First-principles data

formula & symmetry & system & method & remark & result \\
\hline
elementary step RuCl(CO)* → RuCl* + CO* over the Al termination of RuAl(100) in the presence of preadsorbed carbon (5.6 atoms/nm²) & - & lateral cell area: 1.07 nm² & r²SCAN+rVV10//rev-vdW-DF2 & the same calculation in rev-vdW-DF2 missed its lab check on clean surfaces' barriers; the surface itself rearranges; the layer rearranges into a higher form than its reference, and a lower one may exist; the barrier may be too high, as the path starts above the reactants' lowest state; the barrier may be too low, as DFT didn't follow the whole path & activation energy (E$_{a}$) relative to the adsorbed reactant state 1.66 eV; activation barrier for the back reaction starting from separately adsorbed products 1.50 eV \\
AlMe2(OiPr) adsorbed on bare Ta(110) & - & intact molecule, surface coverage 0.81 nm^-2 & r²SCAN+rVV10 & at best metastable, as a reacted form is lower in r2SCAN+rVV10 & shortest Al-Ta bond length between adsorbate and surface 2.81 Å; shortest C-Ta bond length between adsorbate and surface 2.46 Å; shortest H-Ta bond length between adsorbate and surface 2.17 Å; shortest O-Ta bond length between adsorbate and surface 2.05 Å; largest-magnitude change in Al-O bond length on adsorption (signed) 0.169 Å; largest-magnitude change in Al-C bond length on adsorption (signed) 0.126 Å \\
wurtzite CoO(0001) with 5.7 bridging OH per nm² (a model of cobalt's native oxide) & - & reaction O-H* + Hf(NMe2)4 → O-Hf(NMe2)3* + HNMe2 (Hf(NMe2)4 = tetrakis(dimethylamido)hafnium) at a full inhibitor layer of aniline (bound by aniline + OH* → C6H6N* + H2O; 3.6 per nm²), less one molecule per cell,, 1.40 nm² cell & HSE06-D3(BJ)//r²SCAN+rVV10 & not checked against measurements; other bonds change too; the reference layer relaxed to a lower form & reaction energy with the products still adsorbed, referenced to the separated reactants -0.83 eV; energy of the separated products relative to the separated reactants -1.10 eV \\
bis(N,N'-diisopropylacetamidinato)iron adsorbed on α-cristobalite SiO2(101) with 4.9 single silanols per nm² & - & intact molecule, surface coverage 0.61 nm^-2 & rev-vdW-DF2//r²SCAN+rVV10 & the same calculation in r2SCAN+rVV10 missed its lab check & adsorption energy (negative if bound) -1.00 eV \\
hydroxylated monoclinic ZrO$_{2}$(001) with 7.5 bridging OH/nm² & - & reaction O-H* + AlEt3 → O-AlEt2* + C2H6 (first ligand exchange), lateral cell area of 1.07 nm² & r²SCAN+rVV10 & - & r(Al-O), bond formed, in the product geometry 1.82 Å \\
amorphous SiO$_{2}$ with an amorphous Al$_{2}$O$_{3}$ overlayer & - & O atom (bonded to 3 Al at 1.78 to 1.94 Å; 3.5 Å from the defect's centre; 3.7 Å into the amorphous Al2O3 from the interface) at an O vacancy (charge 0; 4.4 Å into the amorphous Al2O3 from the interface) in a stack & HSE06 ΔSCF & atoms' shifts narrowly missed their lab check; one small model of the interface; includes a wider rearrangement of the stack; atoms move off their sites & O 1s core-level shift with respect to the mean binding energy in the interior of a-Al$_{2}$O$_{3}$ without the defect 0.23 eV \\
near-interface Hf_Ga plus H in an a-Al$_{2}$O$_{3}$/a-InGaZnO$_{4}$ stack & - & 3.8 Å deep in a-InGaZnO$_{4}$, measured from interface 1 & HISS & one site in one model; shallow levels aren't counted; includes a wider rearrangement of the stack & charge state stable throughout the band gap of amorphous InGaZnO$_{4}$ 2 e \\
ordered Mg$_{0.5}$Cd$_{0.5}$Ag & Fm-3m & crystal structure from r2SCAN & PBEsol & - & average carrier speed at the Fermi level 14.0 ×10⁵ m/s \\
an adatom of Ti on free-standing monolayer arsenene (buckled honeycomb) & - & - & r²SCAN+rVV10+SOC & depends on the cell's size; such values missed their lab check & trap level E$_{t}$ − E$_{v}$ (+1/0) 0.01 eV; trap depth E$_{c}$ − E$_{t}$ (+1/0) 1.79 eV; position of the +1/0 defect transition level relative to E$_{vac}$ -5.54 eV \\
gaseous Rh(NMe2)2 & - & name: bis(dimethylamido)rhodium & PBE0-D3(BJ)//ωB97X-D3(BJ) & not checked against measurements & vertical ionization potential 6.77 eV; vertical first electron affinity 0.86 eV \\
clean W(110) surface & - & tetrakis(ethylmethylamido)hafnium adsorbed on a full inhibitor layer of aniline (bound by aniline → C6H6N* + ½ H2; 2.0 per nm²), 1.48 nm² supercell, gas pressure 10 Pa & transition-state theory on rev-vdW-DF2//r²SCAN+rVV10 & not checked against measurements; with estimated vibrations & log10 of the equilibrium fractional coverage by the intact molecule at 250 °C, ignoring reactions -8.0 \\
nitrogen substituting for oxygen in amorphous indium gallium oxide with In:Ga = 1:5 & - & charge state 0, bond lengths N–Ga 1.90 and 1.90 Å, N–In 2.19 Å & r2SCAN & a learned potential made the glass & q$_{Bader}$ of that N -1.16 e \\
amorphous mixed oxide of indium, gallium and zinc in the atomic proportions 4:2:3 & - & Ga atom (bonded to 4 O; 3.96 Å from the defect) at an O vacancy (charge +2; the missing O was bonded to 2 In, 1 Ga and 1 Zn; nearest metals Ga at 2.1 Å, In at 2.4 Å, In at 2.5 Å, Zn at 2.7 Å and In at 3.0 Å) & HSE06 on r²SCAN geometries & such values missed their lab check; a learned potential made the glass & ⁷¹Ga C_Q 16.3 MHz \\
polar orthorhombic (Pca21) ZrO$_{2}$ with Lu on 6.25% of the cation sites and Ta on 6.25% of the cation sites & - & 0 GPa, Zr$_{28}$Lu$_{2}$Ta$_{2}$O$_{64}$ quasirandom supercell, single configuration & r²SCAN+rVV10 & not checked against measurements & VRH bulk modulus 209 GPa; isotropic aggregate shear modulus, (G$_{V}$ + G$_{R}$)/2 108 GPa \\
BH$_{3}$* → BH$_{2}$* + H* on Mo(110) precovered with 10.7 F/nm² & - & lateral cell area: 1.12 nm² & RPBE//rev-vdW-DF2 & not checked against measurements; the layer rearranges into a higher form than its reference, and a lower one may exist; the layer has a lower arrangement that the search missed & surface reaction energy ΔE, each adsorbate in its own cell -0.33 eV \\
the gas-phase dissociative ionization e⁻ + HfCl4(PMe3) → HfCl3(PMe3)⁺ + Cl + 2 e⁻ & - & - & ωB97M-V//ωB97X-D3(BJ) & not checked against measurements & 0 K thermochemical threshold energy 10.62 eV \\
Ru(0001)-(2×2) with 0.25 ML of O in hcp sites & - & surface Ru atom (bonded to O and 9 Ru, and to Mo of the adsorbate; 1.1 Å below the adsorbate-free surface's top heavy atom) beside reacted MoOCl4 (split into Cl3MoO (on O and Ru) and Cl (on Ru)), coverage 0.99 × 10¹⁴ cm⁻² & RPBE ΔSCF on r²SCAN+rVV10 geometries & its lab check passed, but had no case like this; other products may be lower & Ru 3d5/2 binding energy (referenced to the Fermi level, calibrated to one measured line) 280.03 eV; Ru 3d5/2 binding energy shift relative to the substrate peak 0.04 eV \\
substitutional N at the O site in low-density amorphous InGaZnO$_{4}$ (ρ = 5.53 g/cm³) & - & per-site values, averaged & HISS & a learned potential made the glass; not checked against measurements, and a related check on crystals missed; a single hole may be bound too weakly & trap depth E$_{c}$ − E$_{t}$ (+1/0) 1.37 eV; trap depth E$_{c}$ − E$_{t}$ (0/-1) 1.14 eV; trap level E$_{t}$ − E$_{v}$ (+1/0) 2.02 eV; trap level E$_{t}$ − E$_{v}$ (0/-1) 2.26 eV \\
(001)-oriented monoclinic HfO$_{2}$ between (001)-oriented Ti$_{3}$AlC electrodes & - & O atom (bonded to 2 Hf at 2.02 to 2.04 Å and 1 La at 2.45 Å; bonded to the added La; 4.9 Å into the monoclinic HfO2(001) from the electrode's outer plane) at La on Hf's site (2.8 Å into the monoclinic HfO2(001) from the electrode's outer plane) in a stack & r²SCAN ΔSCF & atoms' shifts narrowly missed their lab check; one small model of the interface; the stack's own moments are left out; the shift's zero is unsure by a few tenths of an eV & O 1s binding energy shift referenced to the average in defect-free monoclinic HfO$_{2}$(001) at 3–5.5 Å from the metal -0.62 eV \\
pair of neutral C and S atoms in vacuum & - & lowest-energy electronic solution found, classical scattering integral over the repulsive part of the pair potential, energy as E$_{CM}$ & scalar-relativistic PBE0 & not checked against measurements & transport cross-section σ$_{tr}$ at E = 100 eV 1.96 Å²; transport cross-section σ$_{tr}$ at E = 300 eV 1.00 Å²; transport cross-section σ$_{tr}$ at E = 1000 eV 0.407 Å² \\
zinc-blende gallium arsenide & - & oxygen interstitial defect, in the lowest-lying minimum on its diffusion path & HSE06 & the same calculation in r2SCAN missed its lab check & P$_{min}$ (q = 0), lowest principal value of the elastic dipole tensor P$_{ij}$ (P > 0 for expansion) 2.6 eV; median of the three elastic dipole tensor eigenvalues for the defect with charge 0 (positive when the crystal tends to expand) 2.8 eV; highest principal component of the elastic dipole tensor, P$_{max}$ (charge state 0, positive for expansion of the host) 13.0 eV \\
L12 trinickel silicide & - & - & HSE06 & not checked against measurements; this method has a lower state, which isn't used & ballistic conductance per unit area across the (001) plane 0.221 ×10¹⁵ S/m²; ballistic conductance per unit area across the (110) plane 0.233 ×10¹⁵ S/m²; ballistic conductance per unit area across the (111) plane 0.233 ×10¹⁵ S/m²; ⟨G/A⟩ in the ballistic limit, averaged over all plane normals 0.230 ×10¹⁵ S/m² \\
coincidence interface of Ru(0001) with β-Si3N4(0001) & - & 25:3 supercell match, relative rotation 30°, with the strain (2.6% and 2.6%) applied to Si$_{3}$N$_{4}$ & r²SCAN+rVV10 & the same calculation in r2SCAN missed its lab check; an idealized interface & interfacial adhesion energy 3.16 J m⁻² \\
4H-silicon carbide & P6$_{3}$mc & substitutional scandium on the silicon site, quasi-cubic Si site, spin moment 1 μB in charge state 0 and 0 μB in charge state -1 & HSE06 & - & mass-weighted structural difference ΔQ = (Σ m$_{i}$ ΔR_i²)^½ between charge states 0 and -1 1.08 amu^½ Å; largest atom displacement on changing charge state, 0/-1 0.14 Å \\
cyclo[C(CH$_{2}$CH$_{3}$)CH$_{2}$CH$_{2}$CH$_{2}$CH]* ⟶ cyclo[C(CH$_{2}$CH$_{3}$)CH$_{2}$CH$_{2}$CHCH]* + H* on NiSi$_{2}$(111) with Si termination & - & - & RPBE//rev-vdW-DF2 & not checked against measurements & surface reaction energy ΔE, each adsorbate in its own cell -0.18 eV \\
hafnium silicate & I4$_{1}$/amd & substitutional aluminum on the silicon site, charge +1, spin 1, about C2 symmetry, nucleus: Si with 4 O at 1.62 to 1.63 Å, 3.27 Å from the atom with the most spin, mean of 2 alike & r²SCAN on HSE06 geometries & a lower, rearranged state exists & N↑ − N↓ in the atom's Voronoi cell -0.003 electrons \\
fluorine-modified In$_{2}$O$_{3}$(111) (bixbyite, bare starting surface, 6.8 substitutions/nm², each replacing one O with 2 F) & - & reaction O(surface) + F2(g) → 2 F(surface) + 1/2 O2(g), A = 1.78 nm² per surface cell & r²SCAN+rVV10 & not checked against measurements; a rebuilt layer, which a real surface needn't reach & mean energy change of the reaction on going from zero to this coverage -4.85 eV \\
Al(C2H5)Cl2* → AlCl2* + C2H5* on Al-terminated Al3Ta(110) & - & - & harmonic transition-state theory on rev-vdW-DF2 & this method missed its lab check on barriers; the saddle is mainly another motion than the bond's breaking & log10(k$_{f}$/s⁻¹) at 200 °C 5.4; log10(k$_{f}$/s⁻¹) at 300 °C 6.6; log10(k$_{f}$/s⁻¹) at 400 °C 7.5; base-10 logarithm of the per-site reverse rate constant in s⁻¹ at 300 °C and unit coverages 10.9; base-10 logarithm of the reactive sticking coefficient at 300 °C 0.0 \\
the reaction CH3CH(CH3)NCH* + O* → CH3CH(CH3)NC* + OH* on Ni(111) & - & - & r²SCAN+rVV10//rev-vdW-DF2 & the same calculation in rev-vdW-DF2 missed its lab check & E$_{a}$ relative to separately adsorbed reactants 1.33 eV \\
the gas-phase dissociative electron attachment e⁻ + Nb(NH2)5 → Nb(NH2)4⁻ + NH2 & - & - & B2GP-PLYP-D3(BJ)//ωB97X-D3(BJ) & not checked against measurements; a ground state's spin is unsure & 0 K thermochemical threshold energy 3.25 eV \\
β-Si3N4(0001) with 6.0 NH2 and 6.0 NH per nm² & - & reaction N-TaCl4* + NH3 → N-TaCl3(NH2)* + HCl (co-reactant's ligand exchange; following N-H* + TaCl5 → N-TaCl4* + HCl; the grafted Ta is bonded to one N of the surface; one surface proton has also moved), 1.50 nm² cell & transition-state theory on r²SCAN+rVV10 & this method missed its lab check on barriers; the products lie above the transition state; the saddle may be that of another motion & log10 of the rate constant in s⁻¹ from the adsorbed state at 400 °C 3.2 \\
gas-phase bond fission of SeCl$_{2}$ yielding SeCl + Cl & - & - & r²SCAN-D4//ωB97X-D3(BJ) & not checked against measurements & D_0 2.51 eV \\